r²SCAN+rVV10 on rescaled rev-vdW-DF2 geometries predicts that inward migration of atomic oxygen at the (10-11) surface of ruthenium (O overlayer of areal density 15.1 nm⁻² (10 atoms per cell), most weakly held atom penetrating from its optimal site on the surface to its optimal site no more than 2.15 Å beneath it, remainder left adsorbed) (remark: not checked against measurements; a lower route may have been missed; the highest saddle may be that of a move along the surface) has an overall activation energy (no ZPE) of 2.15 eV.
RPBE//rev-vdW-DF2 predicts that SiBr2I adsorbed on the (110) facet of tetragonal-phase MoSi2 terminated by molybdenum and silicon (remark: the same calculation in rev-vdW-DF2 missed its lab check) has a formation energy ΔE_f with respect to gaseous HBr, SiH4, HI and H2 of -3.20 eV.
HISS gives a nearest-neighbor W_Hf–H_i pair in ordered Hf0.5Zr0.5O2 in Pc, No. 7 (spin state with total moment 2 μB for defect charge +1 and 1 μB for defect charge 0, metastable form of the defect at charge 0) (remark: such values missed their lab check) a vertical photoionization energy for electron emission from charge state 0 of 2.18 eV.
r²SCAN on r²SCAN+rVV10 geometries gives a C atom (bonded to 3 H and C; C-C 1.53 Å; one of 2 alike) of intact adsorbed AlEt3 on OH/NH-terminated β-Si3N4(0001) with 6.0 OH nm⁻² and 6.0 NH nm⁻² (at a coverage of 0.67/nm²) (remark: the surface is metastable, as it has a lower form) a Bader charge on C in the ground state of 0.03 e, a final-state partial charge on C from Bader analysis, including the charge of the core hole of -1.06 e, an extra electrons in the adsorbate's Bader volumes with the core hole relative to the ground state (overestimate of charge transfer) of 0.06 and a spread of the C 1s initial-state shifts across like atoms (highest minus lowest) of 0.12 eV.
rev-vdW-DF2 predicts that an ordered monolayer of the alkyne C10H18 (Si-H* + R-C≡CH → Si-CH=CHR*, R = octyl) on H-capped Si(110) (every first-layer Si bearing a single H) (coverage 3.19 molecules nm⁻², 2 per surface cell) (remark: this kind of calculation missed its lab check) has a monolayer thickness (top atom of the uncoated surface to top atom of the molecules, excluding H) of 8.4 angstrom.
RPBE predicts that a Si dangling bond (backed by three Si, a centre of the Pb family) near the interface of SiO2 on Si(110) (0.7 Å into the Si from interface 2, total charge 0, reaction: Si• + HF → Si-F + H) (remark: one path at one site in one model; an end point may not be fully relaxed; not checked against measurements) has a reaction energy from isolated reactants to isolated products of 0.92 eV.
HISS predicts that an O vacancy near the interface between amorphous HfO2 and monolayer WSe2, HfO2 on top (HfO2 (amorphous), 2.5 Å in from interface 1, site with hafnium coordination 3, μ_e at the valence band top of WSe2 (monolayer), energy referred to O2 molecules) (remark: one site in one model; the defect moves or rebonds away from this site; a lower structure may be missing; not checked against measurements) has a ΔH_f (q = +2) of 2.58 eV.
DFT-HSE06 gives a nearest-neighbor Li_Ga–Be_i pair in GaN (gallium mononitride) (total magnetic moment 1 μB for q = +1 and 0 μB for q = 0) (remark: it has rearranged away from the named sites; the same atoms are lower as another defect) a configuration-coordinate difference ΔQ between the q = +1 and q = 0 equilibrium geometries of 1.93 amu^½ Å and a maximum atomic displacement between charge states +1 and 0 of 0.16 angstrom.
DFT-PBEsol gives the band of the Si-O stretch of O bonded to Mo and Si (mixed with the Mo-O stretch of O bonded to Mo and Si; bend of GeH bonded to three Si; one mode per cell) at the reacting site after the step O-H* + MoO2Cl2 → O-MoO2Cl* + HCl on Si0.5Ge0.5(100) decorated with OH on each dimer's Si atom and H on its Ge atom, zigzag along the row (in-plane cell area of 1.2 nm²) (remark: not checked against measurements; one random arrangement of the alloy; the product may have lower forms; rough, from few k-points) an I_IR per cell (in-plane, x + y) of 27 km/mol.
r²SCAN+rVV10 predicts that an O atom (in CO; bonded to C) of the adsorbed product of the step Ni(CO)4 → Ni(CO)3* + CO* on clean Ir(111) surface (at a coverage of 0.98/nm²) (remark: the product may have lower forms) has a length of the O–C bond of 1.15 angstrom and a vertical distance above the highest heavy atom of the adsorbate-free surface of 3.2 angstrom.
DFT-r2SCAN predicts that an O atom (bonded to 4 In; to 5 In without the defect; 2.55 Å from the defect) at an O vacancy (charge +2; the missing O was bonded to 3 In and 1 Ga; nearest metals In at 2.1 Å, Ga at 2.4 Å, In at 2.5 Å, In at 2.7 Å and Ga at 3.3 Å) in amorphous oxide of In and Ga in the atomic ratio 3:1 (remark: such values missed their lab check; a learned potential made the glass) has a ¹⁷O C_Q of -2.51 MHz and a η (EFG) of 0.80.
RPBE//r²SCAN+rVV10 gives the etch reaction ScF3(s) + 3 Htfac(g) → Sc(tfac)3(g) + 3 HF(g) (tfac = trifluoroacetylacetonate) of solid ScF3 in Pm-3m (remark: only r2SCAN+rVV10 has a lab check's verdict) an overall reaction energy per removed atom of 1.99 eV.
harmonic transition-state theory on optB88-vdW//rev-vdW-DF2 predicts that hydrogen transfer to the surface (SiH3N(CH3)2* → SiH2N(CH3)2* + H*) on Si-terminated C54-TiSi2(111) with an initial Br adatom density of 8.8 nm⁻² (in-plane cell area 1.36 nm²) (remark: the same calculation in rev-vdW-DF2 missed its lab check on clean surfaces' barriers; the layer has a lower arrangement that the search missed; the surface itself rearranges; the search may have missed a lower arrangement of the layer; may include a further rebuilding of the surface; the layer is metastable; may be too fast, as any rise to the separated fragments isn't counted) has a log₁₀ of the reaction probability per gas-surface collision at 300 °C, without blocking by the layer of -12.5.
HISS predicts that an O vacancy near the interface of HfO2 on Si(001) (1.1 Å into the amorphous HfO2 from interface 1, the upper (001) face of Si against HfO2, total charge 0, reaction: the O vacancy + H2 → 2 H on its cations) (remark: one path at one site in one model; the bonds that change differ from those named; an end point may not be fully relaxed; the path dips below its end; not checked against measurements) has an energy change from the isolated neutral site and gaseous H2 to the final state of -0.05 eV.
HSE06 on r²SCAN geometries gives N-site P at an a+c mixed threading dislocation (TMD) in AlN (aluminium nitride) in P63mc, No. 186 (1/3⟨11-23⟩(1-100) slip system, dislocation line along [0001], lowest-energy core configuration found, 1 defect per 10.0 Å of dislocation length) (remark: the same calculation in r2SCAN missed its lab check in Si; may not be converged with the cell's size) a segregation energy to the dislocation with E_F at VBM + 1.35 eV, sign chosen so that positive means attraction of 5.20 eV and a segregation energy to the dislocation with E_F at VBM + 4.15 eV, sign chosen so that positive means attraction of 4.46 eV.
HSE06 ΔSCF on r²SCAN geometries predicts that a nearest-neighbor Mg_Hf–Nb_Hf pair in m-hafnium(IV) oxide (charge -1, atom: Nb with 7 O at 1.87 to 2.27 Å, part of the defect) (remark: such values missed their lab check, which had only other elements) has a Nb 3d BE shift referenced to the niobium-on-hafnium defect with charge +1 of -0.62 eV.
RPBE//rev-vdW-DF2 predicts that atomic chlorine adsorbed on rhodium (211) with phosphorus preadsorbed at 3.7 atoms/nm² (in-plane cell area 1.07 nm²) (remark: the same calculation in rev-vdW-DF2 missed its lab check on clean surfaces) has an adsorption energy, with more negative values meaning stronger binding of -3.05 eV and a change in adsorption energy relative to the clean surface (positive = weaker binding) of 0.35 eV.
DFT-PBEsol predicts that the band of the rock of SiH2 bonded to two O (mixed with the skeletal bend at SiH2 bonded to two O; one mode per cell) at the reacting site after the step O-H* + O-SiH3* → (O)2SiH2* + H2 (earlier: SiH3(NiPr2) binds at O-H and loses NiPr2 as HNiPr2) on amorphous InGaZnO4 with 6.9 OH per nm² (1.2 nm² cell) (remark: not checked against measurements; one small patch, and a learned potential made the glass; the product may have lower forms) has an I_IR per cell (E ⊥ surface) of 25 km/mol.
HSE06-D3(BJ)//r²SCAN+rVV10 predicts that the reaction Ga(NH2)* + 2 F* → Ga vacancy + GaF2(NH2)(g) at a top Ga atom (originally bonded to 5 F) on GaF3(01-12) at its fivefold site (2.01 nm² cell) (remark: not checked against measurements) has a desorption energy of the etching product of 4.92 eV.
harmonic transition-state theory on r²SCAN+rVV10//rev-vdW-DF2 gives the reaction CHOH* → CH* + OH* on Al/Cu-terminated θ-CuAl2(101) (remark: the same calculation in rev-vdW-DF2 missed its lab check on barriers) a log10 of the forward rate coefficient in s⁻¹ at 200 °C of 9.6, a log10 of the forward rate coefficient in s⁻¹ at 300 °C of 10.3, a log10 of the forward rate coefficient in s⁻¹ at 400 °C of 10.9 and a log10 of the reverse rate constant in s⁻¹ at 300 °C, per site at unit coverages of -4.2.
DFT-r2SCAN predicts that Cd_Ga in GaP (gallium monophosphide) has a net atomic charge of Cd from Bader analysis, defect charge state 0 of 0.58 e and a net atomic charge of Cd from Bader analysis, defect charge state -1 of 0.57 e.
rev-vdW-DF2//r²SCAN+rVV10 gives the etch reaction CdF2(s) + H2(g) → CdHF(g) + HF(g) of solid CdF2 in Fm-3m (remark: only r2SCAN+rVV10 has a lab check's verdict) an overall reaction energy per removed atom of 2.46 eV.
HSE06 on r²SCAN geometries predicts that an O atom (bonded to 1 Ga and 2 Zn; 2.96 Å from the defect) at interstitial H (charge -1; as a hydroxyl; nearest metals Ga at 2.4 Å, Zn at 2.5 Å, Ga at 2.7 Å, Zn at 2.8 Å and Ga at 2.9 Å) in amorphous oxide of Ga and Zn in the atomic ratio 2:1 (remark: such values missed their lab check; a learned potential made the glass; metals trap two of the electrons; includes a lasting rearrangement of the glass) has a ¹⁷O C_Q of 5.61 MHz.
r²SCAN+rVV10 predicts that W(CO)6/r-SnO2(110) (clean) (non-dissociative adsorption, θ = 0.78 nm⁻²) has a shortest adsorbate–surface O–Sn distance of 2.46 angstrom, a largest adsorption-induced change in W-C bond length of -0.046 angstrom and a largest adsorption-induced change in C-O bond length of 0.017 angstrom.